Computed values

Calculations on In2Ir2O7 in Fd-3m with r2SCAN yield a modulus of rigidity (G) of 89 GPa and a Young's modulus of 235 GPa.

Calculations on Tl16Hg7RuTe16 in P1 with r2SCAN+rVV10 yield a crystal density of 8.53 g/cc, a signed distance to the hull of all other phases (positive above) of 93 meV atom⁻¹ and an E_coh of 2.44 eV/atom.

With r2SCAN, we obtain for a ZrNb2Tc(103) slab in Immm a WF of 3.5 eV.

With RPBE, we obtain for a NbPdB(010) slab in Cmcm (remark: on (010), next to Nb and Pd) a RPBE dissociative adsorption energy of H2 (adjacent fragments) of -0.51 eV.

With r2SCAN+rVV10, we obtain for the (010) surface of Zr8ON2 in C2/m a surface energy γ of 2.1 J/m^2.

Calculations on Zn2SiO4 in Pbca with G0W0 from r2SCAN, before the exciton yield a calculated QP gap Eg (G₀W₀, no e–h interaction) of 5.62 eV.

With HSE06, we obtain for Ga5GeSb3Te in P1 a calculated Eg^dir of 0.94 eV and a calculated band gap including spin-orbit coupling of 0.72 eV.

Calculations on La2AlTe in Cmcm with r2SCAN yield an E_form of -1.1 eV/atom.

Calculations on Cu2TcCl6 in R-3 with r2SCAN+rVV10 yield a maximum on-site magnetic moment of 1.92 μ_B, a μ0M of 0.00 T and a min(E_non-FM) − EFM of -19 meV per magnetic atom.

With HSE06+D3, we obtain for ZnPSeS2 in C2/m a net magnetization of 0.0 Bohr magnetons per atom.

Calculations on MgAs4 in P4_12_12 with G0W0 from r2SCAN yield a calculated G0W0 band gap of 1.58 eV.

Calculations on Ba6BiP3 in P2_1/m with HSE06 yield a calculated E_gap of 0.9 eV.

Calculations on Ti3Mo2Tc3 in Immm with r2SCAN yield a net magnetization of 0.0 Bohr magnetons per atom.

Calculations on AuHg8As15 in Cm with HSE06 yield a calculated E_gap of 0.0 eV.

Calculations on hexagonal Pd2Ge (compare: elements) with RPBE yield a V_RPBE of 15.81 Å³ per atom and a ΔEf (RPBE) of -0.512 eV/atom.

With r2SCAN+rVV10, we obtain for Ca3As4 in Fdd2 a crystal density of 4.09 g/cc, a signed distance to the hull of all other phases (positive above) of 3 meV atom⁻¹ and an E_coh of 3.82 eV/atom.